First-principles data

formula  space group  case  method  remark  result
O-site N dopant in low-density a-InGaZnO4 (5.24 g/cc)  -  3-fold O site, pre-defect distances 1.82/1.89 Å to Ga and 2.03 Å to Zn  DFT-r2SCAN  a learned potential made the glass; not checked against measurements, and a related check on crystals missed; one site in one model  transition level above valence band (+1/-1) 0.31 eV
4H-SiC  No. 186  nearest-neighbor F_{C}–V_{Si} pair, hk configuration, Si(h) and C(k) sites, total magnetic moment 1 μ_B for q = +2 and 2 μ_B for q = +1  DD-r²SCAN  may be a broken-symmetry spin state  transition level above valence band (+2/+1) 0.95 eV; transition level below conduction band (+2/+1) 2.55 eV
vanadium occupying one Mo lattice site in 2H-MoS2 (free-standing monolayer, ε_xx = ε_yy = +4%)  -  -  dielectric-dependent range-separated hybrid r²SCAN  such values missed their lab check  transition level above valence band (0/-1) 0.85 eV; transition level below conduction band (0/-1) 0.91 eV; transition level relative to the vacuum level (0/-1) -5.52 eV
wurtzite AlN  -  nearest-neighbor C_{N}–Ti_{Al} pair, most favourable atomic arrangement for each defect charge  DD-r²SCAN  not checked against measurements  transition level above valence band (+1/0) 1.20 eV; pressure coefficient of the transition level's height above the valence band (+1/0) 0 meV/GPa; pressure coefficient of the transition level's depth below the conduction band (+1/0) 44 meV/GPa
zinc-blende GeSi  F-43m  Pd on Ge's site  r²SCAN with HSE06 band edges  less sure for a partly filled d or f shell  transition level above valence band (0/-1) 0.70 eV; transition level below conduction band (0/-1) 0.40 eV
monoclinic ordered Sc0.125Al0.875N  No. 8  Ge_{Al} defect, alloy with ordered site occupancy, 2a crystallographic site with 4 adjacent nitrogen atoms, 1.91 Å away on average  DFT-HSE06  the host's gap may be too narrow; this method missed its lab check  transition level above valence band (+1/-1) 4.42 eV; transition level below conduction band (+1/-1) 0.95 eV
B adatom on free-standing monolayer 2H-WS2  -  -  dielectric-dependent range-separated hybrid r²SCAN  the same atoms are lower as another defect; such values missed their lab check  transition level above valence band (+1/0) 1.51 eV; transition level below conduction band (+1/0) 1.41 eV; transition level relative to the vacuum level (+1/0) -4.92 eV; transition level above valence band (0/-1) 2.47 eV; transition level below conduction band (0/-1) 0.46 eV; transition level relative to the vacuum level (0/-1) -3.96 eV
vanadium on Hf's site beside a vacancy of S in free-standing monolayer 1T-HfS2  -  -  DFT-HSE06  such values missed their lab check  transition level above valence band (+2/+1) 0.22 eV; transition level below conduction band (+2/+1) 1.96 eV; transition level relative to the vacuum level (+2/+1) -6.83 eV; transition level above valence band (+1/0) 1.27 eV; transition level below conduction band (+1/0) 0.91 eV; transition level relative to the vacuum level (+1/0) -5.79 eV
monoclinic HfO2  -  Rh_{Hf} defect, net magnetization 3 μB (q = +2), 2 μB (q = +1)  DFT-HSE06  the same atoms are lower as another defect; the spin is unsure; the host itself traps this carrier about as well  transition level above valence band (+2/+1) 0.33 eV; transition level below conduction band (+2/+1) 5.39 eV
substitutional Cr on the W site with an adjacent H adatom in freestanding single-layer 2H-WSe2  -  -  DFT-HSE06  the same atoms are lower as another defect; such values missed their lab check  transition level above valence band (-1/-2) 2.36 eV; transition level below conduction band (-1/-2) -0.29 eV; transition level relative to the vacuum level (-1/-2) -3.11 eV
HfZrO4  Cmmm  P on O's site, on the 4g site with 1 Hf + 2 Zr neighbours at a mean 2.10 Å  DD-RSH-CAM  this method missed its lab check  transition level above valence band (+3/-1) 4.04 eV; transition level below conduction band (+3/-1) 2.41 eV
substitutional Sb on the Se site in freestanding 2H-MoSe2 monolayer  -  -  r²SCAN+rVV10  such values missed their lab check  transition level above valence band (+1/0) -0.20 eV; transition level below conduction band (+1/0) 1.77 eV; transition level relative to the vacuum level (+1/0) -5.78 eV; transition level above valence band (0/-1) 0.56 eV; transition level below conduction band (0/-1) 1.01 eV; transition level relative to the vacuum level (0/-1) -5.02 eV